DFT results

formula & symmetry & method & bulk modulus [GPa] \\
\hline
Hg3SSe2 & P31m & PET-MAD-S 1.6 (machine-learned potential) & 49 \\